Simulation summary

[DFT (PBE)] NiAs-type manganese(II) selenide in P6₃/mmc, (0001)-plane biaxial strain: +1%: lowest zone-centre optic mode frequency (negative when imaginary) = 77.63 1/cm
[PET-MAD-S 1.6 (machine-learned potential)] NbSiC₂ in P3m1: lowest zone-centre optic mode frequency (negative when imaginary) = 107.0 1/cm
[DFT (PBEsol)] MoRu₂Al in Fm-3m, at p = 9 GPa: lowest zone-centre optic mode frequency (negative when imaginary) = 170.1 1/cm
[SevenNet-l3i5 (machine-learned potential)] HgZnSe2 in P3m1, +1% uniaxial strain along [0001]: lowest zone-centre optic mode frequency (negative when imaginary) = 34.41 1/cm
[DFT-LDA] Ga₄Te₂SeS in P3m1: lowest zone-centre optic mode frequency (negative when imaginary) = 11.82 1/cm
[DFT (PBE)] alpha-quartz SiO2 in P3121, -1.5% biaxial strain in the (0001) plane: lowest zone-centre optic mode frequency (negative when imaginary) = 122.3 1/cm
[MACE-MPA-0 (machine-learned potential)] CeTi₂Ge₂Sb in P4mm: lowest zone-centre optic mode frequency (negative when imaginary) = 56.23 1/cm
[EAM (force field)] WMo in Cmmm, (100)-plane biaxial strain: -1%: lowest zone-centre optic mode frequency (negative when imaginary) = 153.8 1/cm
[PET-OMat-S (machine-learned potential)] Sn3Si3CGe5 in P3m1: lowest zone-centre optic mode frequency (negative when imaginary) = 33.45 1/cm
[DFT-LDA] B₂NP in R3m, (11-20)-plane biaxial strain: +1.6%: lowest zone-centre optic mode frequency (negative when imaginary) = 303.6 1/cm
[PET-OMat-S (machine-learned potential)] Pt2GeNi in Pmn21: lowest zone-centre optic mode frequency (negative when imaginary) = 59.64 1/cm
[PET-OMat-S (machine-learned potential)] RuAl₂ in I4/mmm: lowest zone-centre optic mode frequency (negative when imaginary) = 238.1 1/cm
[DFT (PBEsol)] NbMnCoIn in F-43m: lowest zone-centre optic mode frequency (negative when imaginary) = 183.6 1/cm
[PET-OMat-S (machine-learned potential)] WMoS4, sheet, +3% uniaxial strain in its plane, at right angles to a shortest lattice vector: lowest zone-centre optic mode frequency (negative when imaginary) = 137.8 1/cm
[BLYP] AlGaN₂ in P3m1, (11-20)-plane biaxial strain: -3%: lowest zone-centre optic mode frequency (negative when imaginary) = 181.3 1/cm
[PBE+D3(BJ)] CdHgS₂ in R3m: lowest zone-centre optic mode frequency (negative when imaginary) = 26.71 1/cm
[r2SCAN meta-GGA] molybdenum phosphide (MoP) in P6₃/mmc: lowest zone-centre optic mode frequency (negative when imaginary) = 171.0 1/cm
[PET-MAD-S 1.6 (machine-learned potential)] vanadium mononitride (VN) in P-6m2, constrained to the NbN lattice: lowest zone-centre optic mode frequency (negative when imaginary) = 183.6 1/cm
[Stillinger-Weber (force field)] tungsten disulphide (WS₂), atomically thin sheet, -1% equibiaxial in-plane strain: lowest zone-centre optic mode frequency (negative when imaginary) = 277.4 1/cm
[DFT-LDA] In4Sb3P in P-43m, +1.5% uniaxial strain along [110], other dimensions held: lowest zone-centre optic mode frequency (negative when imaginary) = 42.68 1/cm
[DFT (PBEsol)] SrPbTi2O6 in I-42m: lowest zone-centre optic mode frequency (negative when imaginary) = -112.2 1/cm
[DFT (PBE)] Na₃AuO in Pm-3m (remark: doubtful): lowest zone-centre optic mode frequency (negative when imaginary) = 103.3 1/cm
[DFT (PBEsol)] Ga₂AlBAs₄ in P3m1, -4.5% strain along [1-100], no Poisson relaxation: lowest zone-centre optic mode frequency (negative when imaginary) = 44.76 1/cm
[GFN1-xTB (tight binding)] AlGa3N4 in P3m1, -1.5% uniaxial strain along [11-20]: lowest zone-centre optic mode frequency (negative when imaginary) = 72.30 1/cm
[DFT (PBEsol)] lanthanum hexaboride (LaB₆) in Pm-3m: lowest zone-centre optic mode frequency (negative when imaginary) = 186.2 1/cm
[Stillinger-Weber (force field)] Zn₂SSe in P3m1, -1% axial strain in the [11-20] direction: lowest zone-centre optic mode frequency (negative when imaginary) = 97.79 1/cm
[PBE+D3(BJ)] ZnSnO₂ in Imma: lowest zone-centre optic mode frequency (negative when imaginary) = -101.1 1/cm
[PET-OMat-S+D3(BJ) (machine-learned potential)] wurtzite InP in P63mc: lowest zone-centre optic mode frequency (negative when imaginary) = 48.48 1/cm
[SevenNet-0+D3(BJ) (machine-learned potential)] barium aluminum tantalate (Ba₂AlTaO₆) in P4/mmm: lowest zone-centre optic mode frequency (negative when imaginary) = 99.45 1/cm
[PET-MAD-S 1.6 (machine-learned potential)] KNbO3 in Pm-3m, -1.2% uniaxial strain along [111]: lowest zone-centre optic mode frequency (negative when imaginary) = -202.0 1/cm
[PET-OMat-S (machine-learned potential)] AlBN₂ in R3m, +2% (0001) biaxial strain, out-of-plane dimension fixed: lowest zone-centre optic mode frequency (negative when imaginary) = 306.2 1/cm
[r2SCAN meta-GGA] TiTaC₂ in Pmmn, +0.8% axial strain in the [100] direction: lowest zone-centre optic mode frequency (negative when imaginary) = 119.5 1/cm